Simulation summary

AlAs:Si (F-43m, [Si] = 1.4×10²¹ cm⁻³, 6.25% of the As sublattice), non-SOC calculation, ordered array of neutral impurities, host at its undoped r2SCAN lattice constants
functional: LAK on r²SCAN geometries
remark: not checked against measurements
number of free holes per dopant: 1